| formula | symmetry | case | method | remark | result |
|---|---|---|---|---|---|
| monoclinic ordered CuIn0.5Al0.5O2 | P2/c, #13 | - | r2SCAN | - | formation energy per atom -1.76 eV per atom |
| orthorhombic CuSi2N3 | Cmc21, #36 | - | r2SCAN | - | modulus of rigidity (G) 103 GPa; Young's modulus (Y) 248 GPa |
| tetragonal Cu2S (copper(I) sulfide) | P43212, #96 | element: Cu, temperature: 600, vacancies: 0 | PET-MAD corrected by r²SCAN, by classical dynamics | - | log D_tr (or upper bound) for Cu in the ideal lattice at T = 600 K -4.99 log₁₀ of cm²/s; log₁₀ Cu-ion conductivity (or upper bound) of the defect-free crystal at 600 K from MD with a DFT-corrected potential 0.48 S/cm; activation energy for Cu diffusion in the perfect crystal from MD with a DFT-corrected potential 0.19 eV |
| tetragonal Zr2Zn3 | I4/mmm, #139 | - | r2SCAN | - | net magnetization 0.00 μ_B/atom |
| Al2CS | P-3m1 | - | r²SCAN+rVV10 | - | calculated density 2.64 g/cc; energy above the convex hull of competing phases -27 meV/atom; cohesive energy E_c 5.30 eV per atom |
| YPtSbO6 | P-31c | (10-12) surface | r2SCAN | on (10−12), with the saddle 1.49 eV below the gas | dissociative adsorption barrier of gas-phase H2O with the functional used in this calculation 0.00 eV |
| tetragonal Ni2Pd4Cu3In3 | I4/mmm, #139 | (101) face, no spin | r2SCAN | - | workfunction 4.47 eV |
| orthorhombic Sc2ReB3 | Cmcm, #63 | (010) face | r2SCAN | - | specific surface energy 1.52 J/m2 |
| cubic Fe22GaB6 | Fm-3m, #225 | (111) face | r2SCAN | - | specific surface energy 2.35 J/m2 |
| orthorhombic CuAlSi2As4 | Pmn21, #31 | - | r2SCAN | - | modulus of rigidity (G) 49 GPa; Young's modulus (Y) 122 GPa |
| rhombohedral BaPbS2 | R-3m, #166 | - | r²SCAN+rVV10 | - | modulus of rigidity (G) 27 GPa; Young's modulus (Y) 70 GPa |
| orthorhombic Cs20Li2Ag8BiTa9Te40 | F222, #22 | - | HSE06 | - | calculated band gap including spin-orbit coupling 1.00 eV |
| monoclinic ScHf7N10 | Pm, #6 | - | r2SCAN | - | formation energy per atom -1.88 eV per atom |
| Mn2As | P-43m | - | r2SCAN | - | net magnetization 0.30 μ_B/atom |
| cubic Ir2FeAl | Fm-3m, #225 | (110) face | r2SCAN | - | specific surface energy 2.24 J/m2 |
| trigonal SrMg5P4 | P-3m1, #164 | - | HSE06 | - | net magnetization 0.00 μ_B/atom |